| Crystal | Symmetry | System | Theory | Remark | A$_{iso}$(¹⁷⁷Hf) [MHz] | ¹⁷⁷Hf dipolar HFC A$_{dip}$ (A∥ = A$_{iso}$ + 2A_dip) [MHz] |
|---|---|---|---|---|---|---|
| HfZrO$_4$ | Pc, monoclinic | Al–Y defect pair ($\mathrm{Al_{Hf}}$–$\mathrm{Y_{Hf}}$), polar orthorhombic phase, Hf and Zr in alternate (001) planes, charge -1, spin 1/2, about C1 symmetry, nucleus: Hf with 7 O at 2.06 to 2.22 Å, 3.63 Å from the atom with the most spin | PBEsol on HSE06 geometries | this charge is never the stable one; the isotropic part lacks core polarization | -9.71 | 0.23 |
| monoclinic HfO$_2$ | P2$_1$/c, monoclinic | Al–In defect pair ($\mathrm{Al_{Hf}}$–$\mathrm{In_{Hf}}$), charge -1, spin 1/2, about C1 symmetry, nucleus: Hf with 7 O at 2.03 to 2.29 Å, 2.13 Å from the atom with the most spin | HSE06 | this charge is never the stable one; the isotropic part lacks core polarization | -24.1 | 0.72 |
| HfSiO$_4$ | I4$_1$/amd, tetragonal | F–Y defect pair ($\mathrm{F_{O}}$–$\mathrm{Y_{Hf}}$), charge +1, spin 1/2, about Cs symmetry, nucleus: Hf with 8 O at 2.04 to 2.27 Å, 2.27 Å from the atom with the most spin | r2SCAN on HSE06 geometries | the isotropic part lacks core polarization | -7.95 | -0.37 |